The reaction Si(NCO)4 → SiC4N4O4* (in which the surface's Si-N bond parts) on amorphous Si3N4 with 4.3 NH2 and 4.3 NH per 100 Å² of surface (1.16 nm² surface unit cell) was studied in rev-vdW-DF2//r2SCAN+rVV10 (remark: r2SCAN+rVV10 missed its lab check on barriers; its edge-sharing tetrahedra may be unusually reactive; one patch of a glass that a learned potential made; the reference surface relaxed to a lower form; the slab has a lower form; the surface rearranged as it relaxed), where its apparent barrier (transition state vs. separated reactants) equals -0.12 eV.
The reaction O-H* + MoCl5 → O-MoCl4* + HCl at a full inhibitor layer of (dimethylamino)trimethylsilane (bound by SiMe3(NMe2) + H* → SiC3H9* + C2H7N; 2.5 per nm²), less one molecule per cell, on α-cristobalite SiO2(101) with 4.9 single silanols per nm² (1.63 nm² cell) was studied in rev-vdW-DF2//r2SCAN+rVV10 (remark: not checked against measurements; an unconfirmed saddle), where its apparent barrier (transition state vs. separated reactants) equals -0.06 eV, its barrier height measured from the adsorbed state equals 0.62 eV and its ΔETS, inhibited minus uninhibited surface, each at its best site equals 0.75 eV.
Within optB88-vdW//r2SCAN+rVV10, the reaction [C4H11O3Si]H* + Hf(NMe2)4 → [C4H11O3Si]Hf(NMe2)3* + HNMe2 (Hf(NMe2)4 = tetrakis(dimethylamido)hafnium) at a full inhibitor layer of butyltrihydroxysilane (bound by Si(nBu)(OH)3 → SiC4H11O3* + ½ H2; 5.1 per nm²) on bare Ru(0001) (1.57 nm² cell) (remark: not checked against measurements; an unconfirmed saddle) is found to have an apparent barrier (transition state vs. separated reactants) of 0.73 eV and a barrier height measured from the adsorbed state of 1.61 eV.
The reaction Ru(EtCp)2 → C14H17Ru* + H* (by C-H scission; Ru(EtCp)2 = bis(ethylcyclopentadienyl)ruthenium) at a full inhibitor layer of thiophene (bound by thiophene → C4H3S* + ½ H2; 4.7 per nm²), less one molecule per cell, on bare Cu(111) (1.48 nm² cell) was studied in r2SCAN+rVV10 (remark: not checked against measurements), where its apparent barrier (transition state vs. separated reactants) equals 0.96 eV, its barrier height measured from the adsorbed state equals 1.92 eV, its ΔETS, inhibited minus uninhibited surface, each at its best site equals 1.01 eV and its ΔE_rxn (separated reactants → adsorbed products) equals 0.06 eV.
Within rev-vdW-DF2//r2SCAN+rVV10, the reaction [C7H8N]* + Ru(EtCp)2 → EtCp* + [C7H8N]Ru(EtCp) (Ru(EtCp)2 = bis(ethylcyclopentadienyl)ruthenium) at a full inhibitor layer of p-toluidine (bound by toluidine → C7H8N* + ½ H2; 5.6 per nm²), less one molecule per cell, on clean TiN(100) surface (1.78 nm² surface unit cell) (remark: not checked against measurements; a surface atom is drawn up, over an unknown barrier; an inhibitor lifts off the surface, over an unknown barrier; from a constrained structure, not a true saddle; its electronic state is in doubt) is found to have an apparent barrier (transition state vs. separated reactants) of 6.60 eV and a barrier height measured from the adsorbed state of 7.25 eV.
The reaction Ru(acac)2(CO)2 → Ru(acac)(CO)2* + acac* (Ru(acac)2(CO)2 = bis(acetylacetonato)dicarbonylruthenium) on pristine Co(0001) (1.47 nm² surface unit cell) was studied in rev-vdW-DF2//r2SCAN+rVV10 (remark: r2SCAN+rVV10 missed its lab check on barriers; a higher saddle may lie on the way), where its apparent barrier (transition state vs. separated reactants) equals -0.95 eV.
The reaction MoF6 → MoF4* + F* + F* at a full inhibitor layer of aniline (bound by aniline → C6H6N* + ½ H2; 2.6 per nm²), less one molecule per cell, on pristine Mo(110) (1.54 nm² surface unit cell) was studied in rev-vdW-DF2//r2SCAN+rVV10 (remark: not checked against measurements; from a constrained structure, not a true saddle), where its apparent barrier (transition state vs. separated reactants) equals -3.68 eV.
The reaction Ru(EtCp)2 → C14H17Ru* + H* (by C-H scission; Ru(EtCp)2 = bis(ethylcyclopentadienyl)ruthenium) on NiSi(010) (bare, space group Pnma, shortest axis b) (1.13 nm² surface unit cell) was studied in RPBE//r2SCAN+rVV10 (remark: r2SCAN+rVV10 missed its lab check on barriers; a higher saddle may lie on the way; crowded by its periodic images; the slab has a lower form), where its apparent barrier (transition state vs. separated reactants) equals 1.46 eV.